Calculated properties

HSE06 gives PbS (Cmcm) a computed energy band gap of 1.62 eV. Experimentally, PbS (Fm-3m) has a band gap of 0.4 eV (bulk).

r²SCAN predicts that monoclinic AlBMn (C2/m) has a crystal density of 4.93 g/cc, a formation energy with respect to competing phases of 143 meV per atom, a cohesive energy of 4.53 eV per atom and a Fermi-level density of states of 0.05 per eV per atom.